First-principles data

Task: estimate the optB86b-vdW result for molybdenum-site palladium in alpha-MoO$_{3}$ in Pnma, #62 (25% Pd).
Answer: total spin moment m$_{s}$ of the cell 2.055 μB and largest single-site spin moment (m$_{max}$) 0.739 μB

Task: estimate the MS1 result for a (11$\bar{2}$0)-cut slab of InTi$_{2}$N (about 9 Å thick (on the ordered crystal's own axes)).
Answer: average DOS within approximately ±0.2 eV of the Fermi level 0.512 states/eV per atom

Task: estimate the PBEsol result for Ba$_{2}$CN$_{2}$BrI in P1, #1 (remark: doubtful: it relaxed to a cell whose proportions differ from the given one's by over 8%).
Answer: electron effective mass m* 0.44 mₑ

Q: What does BEEF-vdW give for Mo$_{5}$W$_{2}$Nb$_{5}$ in C2/m, #12?
A: The average DOS within approximately ±0.4 eV of the Fermi level is 0.621 states/eV per atom.